First-principles data

| Formula | System | Method | Remark | CTL (+1/0) relative to the m-ZrO2 VBM [eV] |
|---|---|---|---|---|
| an O vacancy near the interface of monoclinic ZrO2(001) on amorphous SiO2 | 1.5 Å into the monoclinic ZrO2 from interface 1, at a site bonded to 3 Zr | DFT-r2SCAN | one site in one model; the same calculation in HSE06 missed its lab check | 3.30 |